Within HSE06, CeNiB2O6 in R-3, rhombohedral (wavelength: 589) is found to have a n(589 nm, HSE06) of 2.04 and a birefringence at 589 nm from the HSE06 band structure of 0.075.
Sc4Ba3O9 in R-3m, rhombohedral (wavelength: 589) was studied in HSE06, where its n(589 nm, HSE06) equals 2.00 and its birefringence at 589 nm from the HSE06 band structure equals 0.056.